{"compound": "Si–Te–Se glass (25 at.% Si, 15 at.% Te and 60 at.% Se)", "method": "r2SCAN+rVV10", "remark": "a learned potential made the glass", "mean Born charge (Se) [e]": -1.02, "mean Born charge (Si) [e]": 2.27, "mean Born charge (Te) [e]": 0.34}
{"compound": "ZrAlTaOx glass (Zr:Al:Ta = 37:34:29)", "method": "r2SCAN+rVV10", "remark": "a learned potential made the glass", "mean Born charge (Al) [e]": 3.08, "mean Born charge (O) [e]": -2.31, "mean Born charge (Ta) [e]": 5.69, "mean Born charge (Zr) [e]": 5.01}
{"compound": "ZnInSiOx glass (Zn:In:Si = 66:29:5)", "method": "r2SCAN+rVV10", "remark": "a learned potential made the glass", "mean Born charge (In) [e]": 3.17, "mean Born charge (O) [e]": -2.06, "mean Born charge (Si) [e]": 3.22, "mean Born charge (Zn) [e]": 2.10}
{"compound": "SiBPOx glass (Si:B:P = 50:45:5)", "method": "r2SCAN+rVV10", "remark": "a learned potential made the glass; the cells have voids", "mean Born charge (B) [e]": 2.21, "mean Born charge (O) [e]": -1.54, "mean Born charge (P) [e]": 3.32, "mean Born charge (Si) [e]": 3.22}
{"compound": "amorphous Si oxynitride with 29% N", "method": "r2SCAN+rVV10", "remark": "a learned potential made the glass; the cells have voids", "mean Born charge (N) [e]": -2.01, "mean Born charge (O) [e]": -1.74, "mean Born charge (Si) [e]": 3.18}
{"compound": "HfTaSiOx glass (Hf:Ta:Si = 58:30:12)", "method": "r2SCAN+rVV10", "remark": "a learned potential made the glass", "mean Born charge (Hf) [e]": 5.02, "mean Born charge (O) [e]": -2.35, "mean Born charge (Si) [e]": 3.74, "mean Born charge (Ta) [e]": 5.72}
{"compound": "amorphous Y35Si30B20Al15 oxide", "method": "r2SCAN+rVV10", "remark": "a learned potential made the glass", "mean Born charge (Al) [e]": 2.75, "mean Born charge (B) [e]": 2.25, "mean Born charge (O) [e]": -1.88, "mean Born charge (Si) [e]": 3.19, "mean Born charge (Y) [e]": 3.66}
{"compound": "amorphous Si50Ca29B21 oxide", "method": "r2SCAN+rVV10", "remark": "a learned potential made the glass", "mean Born charge (B) [e]": 2.10, "mean Born charge (Ca) [e]": 2.34, "mean Born charge (O) [e]": -1.66, "mean Born charge (Si) [e]": 3.11}
{"compound": "Hf-Al-Sc-O-N glass (cation ratio Hf:Al:Sc = 60:25:15, N/(N+O) = 0.5)", "method": "r2SCAN+rVV10", "remark": "a learned potential made the glass", "mean Born charge (Al) [e]": 2.86, "mean Born charge (Hf) [e]": 4.72, "mean Born charge (N) [e]": -3.12, "mean Born charge (O) [e]": -2.57, "mean Born charge (Sc) [e]": 3.71}
{"compound": "amorphous La54Hf46 oxynitride with 15% N", "method": "r2SCAN+rVV10", "remark": "a learned potential made the glass", "mean Born charge (Hf) [e]": 4.61, "mean Born charge (La) [e]": 4.18, "mean Born charge (N) [e]": -3.17, "mean Born charge (O) [e]": -2.65}
{"compound": "TiBaSiBiOx glass (Ti:Ba:Si:Bi = 62:19:12:7)", "method": "r2SCAN+rVV10", "remark": "a learned potential made the glass", "mean Born charge (Ba) [e]": 2.89, "mean Born charge (Bi) [e]": 4.49, "mean Born charge (O) [e]": -2.35, "mean Born charge (Si) [e]": 3.71, "mean Born charge (Ti) [e]": 4.63}
{"compound": "amorphous Zn70Si30 oxide", "method": "r2SCAN+rVV10", "remark": "a learned potential made the glass", "mean Born charge (O) [e]": -1.85, "mean Born charge (Si) [e]": 3.19, "mean Born charge (Zn) [e]": 2.07}
{"compound": "(Ga0.64In0.36)2O3 glass", "method": "r2SCAN+rVV10", "remark": "a learned potential made the glass", "mean Born charge (Ga) [e]": 2.94, "mean Born charge (In) [e]": 3.25, "mean Born charge (O) [e]": -2.05}
{"compound": "SiCN glass (atomic ratio Si:C:N = 45:25:30, ρ = 2.381 g/cm³)", "method": "r2SCAN+rVV10", "remark": "a learned potential made the glass", "mean Born charge (C) [e]": -2.14, "mean Born charge (N) [e]": -2.58, "mean Born charge (Si) [e]": 2.91}
{"compound": "AlBaOx glass (Al:Ba = 60:40)", "method": "r2SCAN+rVV10", "remark": "a learned potential made the glass", "mean Born charge (Al) [e]": 2.49, "mean Born charge (Ba) [e]": 2.61, "mean Born charge (O) [e]": -1.95}
{"compound": "SiLaHfOx glass (Si:La:Hf = 53:30:17)", "method": "r2SCAN+rVV10", "remark": "a learned potential made the glass", "mean Born charge (Hf) [e]": 4.55, "mean Born charge (La) [e]": 4.01, "mean Born charge (O) [e]": -2.00, "mean Born charge (Si) [e]": 3.26}
{"compound": "ZnGaHfOx glass (Zn:Ga:Hf = 53:38:9)", "method": "r2SCAN+rVV10", "remark": "a learned potential made the glass", "mean Born charge (Ga) [e]": 2.90, "mean Born charge (Hf) [e]": 4.79, "mean Born charge (O) [e]": -2.08, "mean Born charge (Zn) [e]": 2.12}
{"compound": "ZnGaSiGeOx glass (Zn:Ga:Si:Ge = 50:27:17:6)", "method": "r2SCAN+rVV10", "remark": "a learned potential made the glass", "mean Born charge (Ga) [e]": 2.90, "mean Born charge (Ge) [e]": 3.33, "mean Born charge (O) [e]": -1.90, "mean Born charge (Si) [e]": 3.18, "mean Born charge (Zn) [e]": 2.11}
{"compound": "HfAlOx glass (Hf:Al = 66:34)", "method": "r2SCAN+rVV10", "remark": "a learned potential made the glass", "mean Born charge (Al) [e]": 3.00, "mean Born charge (Hf) [e]": 4.88, "mean Born charge (O) [e]": -2.31}
{"compound": "amorphous Hf70Ta12Zr10La8 oxide", "method": "r2SCAN+rVV10", "remark": "a learned potential made the glass", "mean Born charge (Hf) [e]": 5.02, "mean Born charge (La) [e]": 4.38, "mean Born charge (O) [e]": -2.51, "mean Born charge (Ta) [e]": 5.78, "mean Born charge (Zr) [e]": 5.07}
{"compound": "AlSiGeLaOx glass (Al:Si:Ge:La = 45:25:19:11)", "method": "r2SCAN+rVV10", "remark": "a learned potential made the glass", "mean Born charge (Al) [e]": 2.77, "mean Born charge (Ge) [e]": 3.34, "mean Born charge (La) [e]": 3.94, "mean Born charge (O) [e]": -1.80, "mean Born charge (Si) [e]": 3.19}
{"compound": "SiBOx glass (Si:B = 80:20)", "method": "r2SCAN+rVV10", "remark": "a learned potential made the glass; the cells have voids", "mean Born charge (B) [e]": 2.17, "mean Born charge (O) [e]": -1.58, "mean Born charge (Si) [e]": 3.21}
{"compound": "amorphous Si36N34H30 at 2.530 g/cm³", "method": "r2SCAN+rVV10", "remark": "a learned potential made the glass", "mean Born charge (H) [e]": -0.43, "mean Born charge (N) [e]": -2.53, "mean Born charge (Si) [e]": 2.74}
{"compound": "amorphous Ge63Nb29Ti8 oxide", "method": "r2SCAN+rVV10", "remark": "a learned potential made the glass; the cells have voids", "mean Born charge (Ge) [e]": 3.68, "mean Born charge (Nb) [e]": 5.41, "mean Born charge (O) [e]": -1.97, "mean Born charge (Ti) [e]": 4.25}